Computed values

When an O atom (bonded to 2 In and 1 Ga; 3.27 Å from the defect) at interstitial H (charge -1; as a hydroxyl; nearest metals Ga at 2.5 Å, Ga at 2.5 Å, In at 2.5 Å, In at 2.6 Å and In at 2.7 Å) in amorphous In-Ga-O with In:Ga = 3:1 is calculated with LAK on r²SCAN geometries (remark: such values missed their lab check; a learned potential made the glass; metals trap two of the electrons, and in HSE06 such forms are almost never as stable as charge +1), the quadrupole coupling C_Q of ¹⁷O is 3.69 MHz.

We ran r2SCAN on an O atom (bonded to 3 Ga; 2.92 Å from the defect) at an O vacancy (charge 0; the missing O was bonded to 3 Ga; nearest metals Ga at 1.1 Å, Ga at 1.7 Å, Ga at 2.6 Å, Ga at 3.1 Å and Ga at 3.5 Å) in amorphous Ga2O3 (remark: such values missed their lab check; a learned potential made the glass) and found that its quadrupole coupling C_Q of ¹⁷O is 6.66 MHz and its field-gradient asymmetry η is 0.32.

When an O atom (bonded to 2 In, 1 Ga and 1 Zn; to 1 In, 1 Ga and 1 Zn without the defect; 3.67 Å from the defect) at an O vacancy holding one H (charge -1; as H on metal; the missing O was bonded to 1 In and 3 Zn; nearest metals In at 1.6 Å, In at 1.8 Å, Zn at 2.0 Å, Zn at 3.6 Å and In at 3.9 Å) in a-InGaZnO4 cooled at a rate of 270 × 10¹² K/s is calculated with HSE06 on r²SCAN geometries (remark: such values missed their lab check; a learned potential made the glass; metals trap two of the electrons, and in HSE06 such forms are almost never as stable as charge +1; includes a lasting rearrangement of the glass), the quadrupole coupling C_Q of ¹⁷O is 4.31 MHz.

We ran LAK on r²SCAN geometries on an O atom (bonded to 2 In and 2 Zn; 3.53 Å from the defect) at an O vacancy (charge 0; the missing O was bonded to 1 In and 3 Zn; nearest metals In at 1.5 Å, Zn at 1.7 Å, Zn at 2.4 Å, Zn at 2.4 Å and In at 3.4 Å) in amorphous In-Zn-O with In:Zn = 1:1 (remark: such values missed their lab check; a learned potential made the glass) and found that its quadrupole coupling C_Q of ¹⁷O is 2.26 MHz.

When an O atom (bonded to 4 In at 2.18 to 2.30 Å) in amorphous In-Ga-Zn oxide (In:Ga:Zn = 3:1:1) (defect-free, quenched sample 2) is calculated with HSE06 on r²SCAN geometries (remark: such values missed their lab check; a learned potential made the glass), the quadrupole coupling C_Q of ¹⁷O is 2.42 MHz.

When an O atom (bonded to 4 Zn; to 1 In and 3 Zn without the defect; 2.23 Å from the defect) at interstitial H (charge -1; as a hydroxyl; nearest metals Zn at 2.4 Å, Zn at 2.5 Å, Zn at 2.5 Å, Zn at 2.5 Å and Zn at 2.6 Å) in amorphous In-Zn-O with In:Zn = 1:5 is calculated with LAK on r²SCAN geometries (remark: such values missed their lab check; a learned potential made the glass; it may ionize in a larger cell; metals trap two of the electrons, and in HSE06 such forms are almost never as stable as charge +1), the quadrupole coupling C_Q of ¹⁷O is 1.89 MHz.

We ran HSE06 on r²SCAN geometries on an O atom (bonded to 3 In; 3.38 Å from the defect) at an O vacancy (charge 0; the missing O was bonded to 2 In and 1 Ga; nearest metals In at 2.2 Å, In at 2.3 Å, Ga at 2.9 Å, In at 3.0 Å and Zn at 3.4 Å) in amorphous indium gallium zinc oxide with an atomic ratio of In:Ga:Zn = 2:3:1 (remark: such values missed their lab check; a learned potential made the glass; it may ionize in a larger cell; the sign means little, as η is near 1) and found that its quadrupole coupling C_Q of ¹⁷O is -4.47 MHz.

We ran r2SCAN on an O atom (bonded to 2 Ga and 1 Zn; 3.23 Å from the defect) at interstitial H (charge -1; as a hydroxyl; nearest metals Zn at 2.4 Å, Zn at 2.5 Å, Ga at 2.5 Å, Zn at 2.8 Å and In at 3.1 Å) in amorphous indium gallium zinc oxide with an atomic ratio of In:Ga:Zn = 1:3:2 (remark: such values missed their lab check; a learned potential made the glass; metals trap two of the electrons, and in HSE06 such forms are almost never as stable as charge +1; includes a lasting rearrangement of the glass) and found that its quadrupole coupling C_Q of ¹⁷O is -4.18 MHz and its field-gradient asymmetry η is 0.67.

We ran r2SCAN on an O atom (bonded to 1 In, 1 Ga and 1 Zn; 3.34 Å from the defect) at an O vacancy (charge 0; the missing O was bonded to 3 In and 1 Ga; nearest metals In at 1.3 Å, Ga at 2.0 Å, In at 2.4 Å, In at 2.5 Å and Zn at 3.1 Å) in amorphous In-Ga-Zn oxide (In:Ga:Zn = 1:2:1) (remark: such values missed their lab check; a learned potential made the glass) and found that its quadrupole coupling C_Q of ¹⁷O is 5.36 MHz and its field-gradient asymmetry η is 0.53.

When an O atom (bonded to 1 In and 2 Ga; 3.60 Å from the defect) at an O vacancy (charge +2; the missing O was bonded to 2 In and 1 Ga; nearest metals In at 2.0 Å, In at 2.4 Å, Ga at 2.6 Å, Ga at 3.0 Å and Ga at 3.4 Å) in amorphous In-Ga-Zn oxide (In:Ga:Zn = 3:2:1) is calculated with r2SCAN (remark: such values missed their lab check; a learned potential made the glass), the quadrupole coupling C_Q of ¹⁷O is 5.94 MHz and the field-gradient asymmetry η is 0.18.

When an O atom (bonded to 2 In, 1 Ga and 1 Zn at 1.93 to 2.31 Å) in amorphous indium gallium zinc oxide with an atomic ratio of In:Ga:Zn = 2:2:1 (pristine, quenched model 2) is calculated with r²SCAN with semicore states (remark: such values missed their lab check; a learned potential made the glass), the quadrupole coupling C_Q of ¹⁷O is -1.74 MHz.

When an O atom (bonded to 2 Ga and 2 Zn at 1.89 to 2.24 Å) in amorphous indium gallium zinc oxide with an atomic ratio of In:Ga:Zn = 1:3:6 (pristine, quenched model 1) is calculated with LAK on r²SCAN geometries (remark: such values missed their lab check; a learned potential made the glass), the quadrupole coupling C_Q of ¹⁷O is -1.85 MHz.

We ran LAK on r²SCAN geometries on an O atom (bonded to 1 In, 1 Ga and 1 Zn; 3.30 Å from the defect) at interstitial H (charge -1; as a hydroxyl; nearest metals Ga at 2.4 Å, In at 2.7 Å, In at 2.9 Å, Zn at 2.9 Å and In at 3.1 Å) in amorphous indium gallium zinc oxide with an atomic ratio of In:Ga:Zn = 2:1:1 (remark: such values missed their lab check; a learned potential made the glass; the structure isn't a minimum in HSE06; it may ionize in a larger cell; metals trap two of the electrons, and in HSE06 such forms are almost never as stable as charge +1; includes a lasting rearrangement of the glass) and found that its quadrupole coupling C_Q of ¹⁷O is 2.85 MHz.

When an O atom (bonded to 2 Ga and 1 Zn; 3.13 Å from the defect) at an O vacancy (charge 0; the missing O was bonded to 3 Ga; nearest metals Ga at 1.4 Å, Ga at 1.6 Å, Ga at 2.3 Å, Zn at 3.2 Å and Ga at 3.3 Å) in amorphous Ga-Zn-O with Ga:Zn = 2:1 is calculated with r2SCAN (remark: such values missed their lab check; a learned potential made the glass), the quadrupole coupling C_Q of ¹⁷O is 4.72 MHz and the field-gradient asymmetry η is 0.20.

We ran r2SCAN on an O atom (bonded to 2 In, 1 Ga and 1 Zn; 3.83 Å from the defect) at an O vacancy holding one H (charge +1; as H on metal; the missing O was bonded to 1 In and 3 Zn; nearest metals Zn at 2.0 Å, In at 2.1 Å, Zn at 2.4 Å, Zn at 2.5 Å and Zn at 3.4 Å) in amorphous indium gallium zinc oxide with an atomic ratio of In:Ga:Zn = 3:1:2 (remark: such values missed their lab check; a learned potential made the glass) and found that its quadrupole coupling C_Q of ¹⁷O is 3.03 MHz and its field-gradient asymmetry η is 0.34.

When an O atom (bonded to 2 In and 2 Zn; 3.01 Å from the defect) at interstitial H (charge -1; as H on metal; nearest metals In at 1.8 Å, Zn at 2.2 Å, Zn at 2.5 Å, Zn at 3.2 Å and In at 3.3 Å) in amorphous indium gallium zinc oxide with an atomic ratio of In:Ga:Zn = 5:1:6 is calculated with r2SCAN (remark: such values missed their lab check; a learned potential made the glass; usually not the lowest form at this charge), the quadrupole coupling C_Q of ¹⁷O is 2.66 MHz and the field-gradient asymmetry η is 0.69.